| formula | system | theory | energy of formation [eV] |
|---|---|---|---|
| CaCu5-type Pt₅Sr | neutral Pt vacancy (6-fold site), in the strontium-rich limit, using a cell of 36 atoms | DFT-PBEsol | 0.6 |